First-principles data

We ran r²SCAN+SOC on cadmium on the silver site (site 6 of 6) in Sn₃CuAg₁₁Sb (#25) (1 in 22) and found that its DOS near E_F (about ±0.4 eV) is 0.249 states/eV per atom.

When a neutral vacant tin site in SnHfS₂Te₂ (#164) (24-atom cell) is calculated with HSEsol, the DOS near E_F (about ±0.4 eV) is 0.195 states/eV per atom.

When zirconium on the hafnium site (site 1 of 2) in Hf₄C₂AsTe (#187) (1 in 16) is calculated with r²SCAN+SOC, the DOS near E_F (about ±0.4 eV) is 0.296 states/eV per atom.

We ran r²SCAN+rVV10 on MnAg3Se4 (I-42m) and found that its DOS near E_F (about ±0.4 eV) is 0.589 states/eV per atom, its spin polarization near the Fermi level is 41.52 % and its maximum local spin moment is 3.447 μ_B.

When zinc on the tin site in SnPtCa (#157) (1 in 9) is calculated with rev-vdW-DF2, the DOS near E_F (about ±0.4 eV) is 0.474 states/eV per atom.

We ran r²SCAN+rVV10 on MnHf₃Sc₃Te₂ (#189) and found that its DOS near E_F (about ±0.4 eV) is 0.724 states/eV per atom, its spin polarization near the Fermi level is 6.46 % and its maximum local spin moment is 2.733 μ_B.

We ran vdW-DF2 on manganese on the iron site in WNi₂Fe (#123) (12.5% Mn) and found that its DOS near E_F (about ±0.4 eV) is 0.768 states/eV per atom.

We ran r²SCAN+SOC on Nb₃As₂P (#44) and found that its DOS near E_F (about ±0.4 eV) is 0.244 states/eV per atom.

We ran DFT-PBEsol on Ir substituting for Pt in NbPtSi (Pnma) (1 in 8) and found that its DOS near E_F (about ±0.4 eV) is 0.553 states/eV per atom.

We ran HSEsol on Pd₄ScCa₂Ge₃ (#115) and found that its DOS near E_F (about ±0.4 eV) is 0.413 states/eV per atom, its isotropic shear modulus μ (Hill approximation) is 28.66 GPa, its Hill Young's modulus E_H is 78.40 GPa, its single-crystal elastic constant C11 is 133.4 GPa, its single-crystal elastic constant C12 is 56.47 GPa and its single-crystal elastic constant C13 is 99.75 GPa.

When a neutral vacant gallium site (5-fold site) in Ga₂ZnAuCa (#44) (25-atom cell) is calculated with WC, the DOS near E_F (about ±0.4 eV) is 0.405 states/eV per atom.

We ran DFT-PBEsol on GaRh₁₈La₃Si₁₁ (#5) and found that its DOS near E_F (about ±0.4 eV) is 0.371 states/eV per atom.